Computed values

AlB2N3 (Fmm2) by rev-vdW-DF2 => longest B–X distance (X = first-shell neighbor) 1.516 Å